DFT results

crystal, symmetry, case, method, computed band gap [eV], expt.
Sr4Zr4O11, No. 6, -, HSE06, 0.74, -
iron, No. 225, spin-paired calculation, r²SCAN, 0.00, "Fe (phase not stated): band gap = 0 eV (a metal, no gap)"
SrZrGeO5, No. 15, -, evGW0, 6.62, -
MgGa2Te4, I-4, -, DD-r2SCANH with spin-orbit coupling, 2.21, -